Calculated properties

Crystal & Space group & System & Theory & Remark & Result \\
\hline
gaseous MgBr(OH) & - & name: bromo(hydroxo)magnesium & binary-encounter-Bethe (BEB) theory on G0W0 levels//ωB97X-D3(BJ) & not checked against measurements & Maxwellian electron-impact ionization rate coefficient at T$_e$ = 2 eV 3e-16 m³/s; Maxwellian electron-impact ionization rate coefficient at T$_e$ = 3 eV 2.5e-15 m³/s; Maxwellian electron-impact ionization rate coefficient at T$_e$ = 5 eV 1.5e-14 m³/s; Maxwellian electron-impact ionization rate coefficient at T$_e$ = 10 eV 7.3e-14 m³/s \\
monoclinic hafnium oxide & - & aluminum substitutional on hafnium next to a niobium substitutional on hafnium, charge +1, spin 1/2, about C1 symmetry, nucleus: O with 3 Hf at 2.03 to 2.16 Å, 2.76 Å from the atom with the most spin & HSE06 hybrid DFT & a lower, rearranged state exists & principal component of A(¹⁷O) with the smallest absolute value -1.29 MHz; ¹⁷O principal hyperfine coupling constant (middle by magnitude) -1.63 MHz; ¹⁷O HFC principal value A$_{ii}$ (greatest in magnitude) -23.1 MHz; core contribution to the ¹⁷O Fermi contact term 5.92 MHz \\
Mo(N(CH$_3$)$_2$)4* → Mo(N(CH$_3$)$_2$)3* + N(CH$_3$)$_2$* step on H-covered Mo(321) (10.8 H atoms per nm²) & - & surface cell area 1.67 nm² & RPBE//rev-vdW-DF2 & - & E$_{TS}$ − E(gas-phase reactant) 0.78 eV \\
a C vacancy near the interface of nitrided SiO2 on the polar faces of 4H-SiC & - & 0.8 Å into the 4H-SiC from interface 2, the C face, (000-1), of 4H-SiC against nitrided SiO2, at a site bonded to 1 O + 3 Si & r2SCAN meta-GGA & one site in one model; one charge is only metastable; the same calculation in HSE06 missed its lab check & Fermi level above the 4H-SiC VBM at which charge states 0 and -1 have equal formation energy 2.86 eV; Fermi level above the 4H-SiC VBM at which charge states -1 and -2 have equal formation energy 3.00 eV \\
β-Si$_3$N$_4$(0001) covered with NH$_2$ (6.0 nm⁻²) and NH (6.0 nm⁻²) & - & gain peak (mostly the antisymmetric C-H stretch of CH2 bonded to C and Si) in the infrared difference spectrum (after less before, reacting groups only, field normal to the surface, 20 cm-1 line width) of the step N-H* + Si(nPr)(OMe)3 → N-Si(nPr)(OMe)2* + MeOH, cell area 1.5 nm² & r2SCAN+rVV10 & not checked against measurements; the product may have lower forms & per-cell gain in infrared absorption intensity, given as that of one equally tall line 12 km/mol \\
zincblende gallium phosphide & F$\bar{4}$3m & phosphorus-site vacancy, M$_{tot}$ = 1 μ_B at q = -2, M$_{tot}$ = 0 μ_B at q = -3 & r2SCAN meta-GGA & one charge is never the lowest (negative U); the same atoms are lower as another defect; such energies were too low in their lab check & vertical photoionisation energy for electron release from charge state -3 0.51 eV; vertical emission energy for recombination of a valence band hole with the defect in charge state -3 1.34 eV \\
PtSSe/PtSe$_2$ van der Waals bilayer midway between AbC AcB and AbC BaC stacking, upper PtSSe layer with Se facing PtSe$_2$, S facing vacuum and Pt in between & - & stacking order: bottom → top, anions: uppercase, in-plane lattices: strained to match & HSE06-D3(BJ) on r2SCAN+rVV10 geometries & not checked against measurements; sensitive to the layer spacing, which this method didn't relax & total energy relative to the AbC AcB stacking 41.03 meV per unit cell \\
a 6-atom Re cluster on bare GaN(10-10) & - & lowest form found, unreacted with the surface & r2SCAN+rVV10 & this method missed its lab check; a larger cell may hold a lower, longer shape; rests on an intact structure that is metastable against reacting with the surface; the flat form isn't level & −E$_{form}$ per atom of the adsorbed cluster, relative to isolated adatoms (positive = stable) 2.28 eV; adatom detachment energy (one atom, final state an isolated adatom) 3.65 eV; formation energy per metal atom (reference: bulk metal) 2.42 eV; E$_b$/n relative to isolated gas-phase atoms (positive = bound) 5.54 eV; reaction energy for dissociation into adsorbed fragments of 4 and 2 atoms 4.00 eV; reaction energy for dissociation into adsorbed fragments of 3 and 3 atoms 4.71 eV \\
zincblende boron phosphide & - & chromium substitutional on boron, q = -1, defect density 1×10²⁰ cm⁻³, without phonon-carrier scattering & HSE06 (partly with r2SCAN force constants) + T-matrix and Boltzmann transport & the same calculation in r2SCAN missed its lab check on dopants that give free carriers; from a small supercell, whose images affect the defect strongly & mean phonon-defect scattering rate τ⁻¹ at 1.5 THz from the force-constant perturbation V$_K$ alone 0.088 ns⁻¹; mean phonon-defect scattering rate τ⁻¹ at 2 THz from the force-constant perturbation V$_K$ alone 0.28 ns⁻¹; mean phonon-defect scattering rate τ⁻¹ at 3 THz from the force-constant perturbation V$_K$ alone 1.5 ns⁻¹; mean phonon-defect scattering rate τ⁻¹ at 4 THz from the force-constant perturbation V$_K$ alone 5.4 ns⁻¹; mean phonon-defect scattering rate τ⁻¹ at 6 THz from the force-constant perturbation V$_K$ alone 63 ns⁻¹; mean phonon-defect scattering rate τ⁻¹ at 8 THz from the force-constant perturbation V$_K$ alone 180 ns⁻¹ \\
H_O (one H on an O site) in amorphous In-Si-Zn oxide with In:Si:Zn = 3:1:2 & - & at E$_F$ = E$_{CBM}$, against ½O$_2$ and ½H$_2$ & HISS & a learned potential made the glass; not checked against measurements; some of its traps are shallow in r2SCAN, and may ionise in a larger cell; at some sites another trap is over 1 eV lower & σ of the defect formation energy E^f over all sampled sites for q = -1 0.53 eV \\
clean Cu(111) & - & surface Cu atom (bonded to 9 Cu, and to 2 C of the adsorbate; 0.1 Å below the adsorbate-free surface's top heavy atom) beside the adsorbed product of the step C5H5* → C5H4* + H* (earlier: Cp is adsorbed alone), coverage 1.14 × 10¹⁴ cm⁻² & r2SCAN on r2SCAN+rVV10 geometries & the product may have lower forms & Bader charge on Cu in the ground state 0.14 e; Q$_{Bader}$ of Cu (final state, incl. core-hole charge) 0.64 e \\
SiHI$_3$* → SiHI$_2$* + I* on Si-terminated HfSi(210) (b < c < a) & - & - & RPBE//rev-vdW-DF2 & it probably has a faster way to split; further bonds break past the saddle; the top lies below the separated reactants or products & E$_{TS}$ − E(gas-phase reactant) -0.99 eV \\
antipolar orthorhombic (Pbca) ZrO$_2$ doped with 6.25 cat.% Ga, charge-compensated by oxygen vacancies on 1.56% of the O sites & - & in-plane lattice fixed to the polar phase's (001) plane at +2% biaxial strain, most stable orientation of this phase, one Zr$_{30}$Ga$_2$O$_{63}$ special quasirandom structure & DFT-LDA & not checked against measurements & relative energy (polar Pca2_1 film = 0) -4.0 meV per formula unit \\
HfZrO$_4$ (HZO) & Pc & nitrogen substitutional on oxygen, before capture: O site, 2 Hf + 2 Zr at d̄ = 2.19 Å, after capturing an electron: O site, 2 Hf + 2 Zr at d̄ = 2.19 Å, M = 0 μB (q = +5), 1 μB (q = +4), metastable at q = +4 & DD-r2SCAN & it has rearranged away from the named sites; one charge is never the lowest (negative U); an unsure charge correction; a lower structure may be missing; such values missed their lab check & vertical emission energy for radiative electron capture at charge state +5 0.82 eV; vertical photoionisation energy for electron release from charge state +4 3.51 eV \\
amorphous multicomponent oxide with In, Ga and Zn cations in a mole ratio of 1:3:6 & - & O atom (bonded to 2 In and 1 Ga; 3.42 Å from the defect) at an O vacancy (charge +2; the missing O was bonded to 2 Ga and 1 Zn; nearest metals Ga at 2.0 Å, Zn at 2.5 Å, Zn at 3.1 Å, Ga at 3.2 Å and Zn at 3.4 Å) & r2SCAN meta-GGA & such values missed their lab check; a learned potential made the glass; includes a lasting rearrangement of the glass & C_Q (e²qQ/h) of ¹⁷O 3.16 MHz; electric field gradient asymmetry parameter 0.72 \\
α-cristobalite SiO$_2$(101) slab with 4.9 single Si–OH groups per square nanometer of surface & - & reaction Y-O-H* + GaMe3 → Y-O-GaMe2* + CH4 (next cycle's ligand exchange; following O-H* + YCp3 → O-Y(C5H5)2* + CpH and then O-Y(C5H5)2* + H2O → O-Y(C5H5)(OH)* + CpH and then O-Y(C5H5)(OH)* + H2O → O-Y(OH)2* + CpH; the grafted Y is bonded to three O and one OH of the surface), 1.63 nm² supercell & transition-state theory on HSE06-D3(BJ)//r2SCAN+rVV10 & r2SCAN+rVV10 missed its lab check on barriers; a surface group had already gained or lost an atom, unlike in the equation; the starting fragment isn't quite the equation's & common logarithm of the reaction rate in s⁻¹ per open site under 1 Torr of reactant gas at 300 °C 0.1; common logarithm of the reaction rate in s⁻¹ per open site under 1 Torr of reactant gas at 400 °C 0.1; log_10 k(100 °C) for barrier crossing by the adsorbed reactant (k in s⁻¹) -4.4; log_10 k(200 °C) for barrier crossing by the adsorbed reactant (k in s⁻¹) -0.7; log_10 k(300 °C) for barrier crossing by the adsorbed reactant (k in s⁻¹) 1.8; log_10 k(400 °C) for barrier crossing by the adsorbed reactant (k in s⁻¹) 3.5 \\